Computed values

Crystal & Space group & System & Method & Calculated band gap [eV] \\
\hline
cubic Ca1 Fe1 H6 Mg1 & F-43m, cubic & - & GW (G0W0 from PBE) & 2.65 \\
Mg2SnSiN4 & I-4 & +0.8% uniaxial strain along [001] & HSE06@PBE & 3.21 \\